Computed values

At the r2SCAN+rVV10 level, atomic O adsorbed on fluorinated rutile SnO2(110), with 4.7 terminal F and 4.7 bridging F per nm² (adsorbate surface density 0.78 × 10¹⁸ m⁻²) shows a d_min(O_ads-Sn_surf) of 1.97 Å and a minimum O_ads–O_surf bond length of 1.48 Å.